First-principles data

* interstitial hydrogen close to the interface between SiO$_{2}$ and GaN(1$\bar{1}$00), 5.7 Å into the GaN from interface 1, bonded to 1 Ga + 1 N at charge +1, bonded to 3 Ga at charge -1: HISS (remark: one site in one model; a metastable level in HSE06; the H stays a proton, with its electrons on the stack's own atoms; the same calculation in HSE06 missed its lab check) ε(+1/0) − E$_{VBM}$, GaN 3.87 eV, ε(0/-1) − E$_{VBM}$, GaN 2.56 eV
* Ga vacancy near the interface of Al2O3 on GaN(0001), 1.6 Å into GaN from interface 2, N-face GaN (000$\bar{1}$) / Al$_{2}$O$_{3}$, 4-fold N coordination: TASK (remark: one site in one model; the defect moves or rebonds away from this site; the same calculation in HSE06 missed its lab check) ε(+3/+2) − E$_{VBM}$, GaN 0.50 eV, ε(+2/-1) − E$_{VBM}$, GaN 0.80 eV